According to r2SCAN, the (112) face of tetragonal HfCuGe₂ (P4/nmm, tetragonal) (outermost layer Ge, subsurface Hf₂Cu₂Ge₂) has a half the trace of the surface stress tensor (tensile positive) of 2.2 N/m. According to r2SCAN, the (110) surface of Ca3AuN (Pm-3m) (ending in half a plane of Ca over CaAuN) has a half the trace of the surface stress tensor (tensile positive) of 1.3 N/m. According to r2SCAN, the (100) face of monoclinic Eu₂Os₃B₅ (C2, monoclinic) (outermost layer Eu, subsurface B) has a half the trace of the surface stress tensor (tensile positive) of 0.5 N/m. At the r2SCAN level, the (0001) surface of BiTiSbO6 (P-31c) (ending in half a plane of Bi over 3 O) shows a half the trace of the surface stress tensor (tensile positive) of -0.8 N/m.